crystal & space group & system & functional & theoretical VBM–CBM gap [eV] \\
\hline
W2S3Se & Cm & sheet, 1 layer & HSE06@PBE & 2.44 \\